With HSE06, we obtain for N on C's site next to a vacancy of C in C (Fd-3m) (charge -1, spin 1, about C3v symmetry, nucleus: C with 4 C at 1.49 to 1.55 Å, 1.49 Å from the atom with the most spin, mean of 3 alike) a principal ¹³C hyperfine coupling constant of smallest magnitude of -8.88 MHz, an intermediate-magnitude principal value of the ¹³C hyperfine tensor of -10.7 MHz, a largest-magnitude principal component of the carbon-13 HFC tensor of -10.9 MHz and a core polarisation term of the ¹³C isotropic HFCC of 1.26 MHz. Calculations on As on Si's site next to O on C's site in 4H-SiC (P63mc) (4H polytype, charge +2, spin 1/2, on the hexagonal site of C and the quasi-cubic site of Si, about Cs symmetry, nucleus: C with 3 Si at 1.89 to 1.90 Å and 1 As at 1.90 Å, 1.9 Å from the atom with the most spin) with HSE06 yield a principal ¹³C hyperfine coupling constant of smallest magnitude of 0.56 MHz, an intermediate-magnitude principal value of the ¹³C hyperfine tensor of 1.03 MHz, a largest-magnitude principal component of the carbon-13 HFC tensor of 26.8 MHz and a core polarisation term of the ¹³C isotropic HFCC of -8.31 MHz. With HSE06, we obtain for C on Si's site next to a vacancy of Si in diamond cubic Si (Fd-3m) (charge +1, spin 1/2, about C3v symmetry, nucleus: C with 3 Si at 1.91 Å, part of the defect and with the most spin) (remark: sensitive to the k-mesh) a principal ¹³C hyperfine coupling constant of smallest magnitude of 22.6 MHz, an intermediate-magnitude principal value of the ¹³C hyperfine tensor of 22.6 MHz, a largest-magnitude principal component of the carbon-13 HFC tensor of 170 MHz and a core polarisation term of the ¹³C isotropic HFCC of -59.0 MHz.